First-principles data

With r²SCAN, we obtain for trigonal CoSn2Si2 (space group #164) a volume of 22.4 Å3/atom.

With r²SCAN, we obtain for the (10-11) surface of ZrNb2Fe5 (space group P63mc) a surface energy σ of 2.56 J m⁻².